r2SCAN run on a-InGaZnO4 at a low density of 5.24 g/cm³, O atom (bonded to 2 In, 1 Ga and 1 Zn; 3.29 Å from the defect) at an O vacancy holding one H (charge +1; as H on metal; the missing O was bonded to 1 In, 1 Ga and 1 Zn; nearest metals Zn at 1.9 Å, In at 2.2 Å, Zn at 2.7 Å, Ga at 2.9 Å and In at 3.2 Å) (remark: not checked against measurements; a learned potential made the glass; without the cell's charged background, about 0.2 eV higher per unit of positive charge; with the core hole its sign may differ) finished: initial-state O 1s core-level binding energy shift relative to the O average in the defect-free film = 0.32 eV, ΔEB(O 1s, initial state) with respect to the same site in the defect-free cell = -0.01 eV